{"formula": "Ba3SrTi4O12", "sg": "I4mm", "xc": "r²SCAN", "atomic volume [Å³ per atom]": 13}
{"formula": "CaNiBN", "sg": "P4/nmm", "xc": "r²SCAN", "atomic volume [Å³ per atom]": 12}
{"formula": "Pt8In", "sg": "I4/mmm", "xc": "r²SCAN", "atomic volume [Å³ per atom]": 16}
{"formula": "LiBaF3", "sg": "Pm-3m", "xc": "r²SCAN", "atomic volume [Å³ per atom]": 13}
{"formula": "AcNiZn2", "sg": "Cmcm", "xc": "r²SCAN", "atomic volume [Å³ per atom]": 20}
{"formula": "Ge5Te6", "sg": "R-3m", "xc": "r²SCAN", "atomic volume [Å³ per atom]": 28}
{"formula": "Ti8O13", "sg": "R-3", "xc": "r²SCAN", "atomic volume [Å³ per atom]": 11}
{"formula": "Ti2ZnN", "sg": "Cmcm", "xc": "r²SCAN", "atomic volume [Å³ per atom]": 13}